DFT results

We ran r²SCAN-D4/SMD//B3LYP-D4 on the oxidation of the In–N bond in the InN cluster model InCl<sub>2</sub>(H<sub>2</sub>O)-NH<sub>2</sub> by Br<sub>2</sub> in aqueous solution (3 further explicit waters, etchant at 1 mol/L) (remark: this method missed its lab check; includes the metal's uptake of water; the metal may hold too few waters) and found that its ΔG<sub>RC</sub> relative to isolated reactants (T = 25 °C) is 6.7 kJ/mol and its G(product complex) − G(separated reactants) at 25 °C is -18.7 kJ/mol. When a substrate-free Hf<sub>0.5</sub>Zr<sub>0.5</sub>O<sub>2</sub> film 6 cation layers thick, cut parallel to the (101) plane of the tetragonal P42/nmc crystal (indexed on a 3.6 × 3.6 × 5.2 Å cell, Hf and Zr in alternate planes, bare, doped with 1 Si for Hf per 45 Å² cell, dopants in the outermost cation layer) is calculated with one-shot HSE06 on r²SCAN+rVV10 orbitals and geometries (remark: not checked against measurements; the doped film is only metastable), the dissolution energy of SiO2 (α-cristobalite) with formation of monoclinic HfO<sub>2</sub> is 0.838 eV per Si. When the TS geometry for migration of atomic hydrogen into the NiSi(010) surface terminated by both Ni and Si (axes b < a < c, 1.7 H atoms/nm², between its most stable site up to 2.15 Å deep and that 2.15 to 4.3 Å deep) is calculated with rev-vdW-DF2, the H height above the topmost atoms of the clean surface is -2.38 Å, the distance from the hydrogen atom to its nearest nickel neighbor is 1.56 Å, the distance from the hydrogen atom to its nearest silicon neighbor is 1.84 Å and the Bader net atomic charge Q(H) is -0.31 e. When Sr<sub>3</sub>Sn<sub>5</sub> (space group Cmcm) (r2SCAN structure, axes b < a < c) is calculated with r²SCAN with spin–orbit coupling, the mean Fermi velocity v<sub>F</sub> is 4.68 ×10⁵ m/s.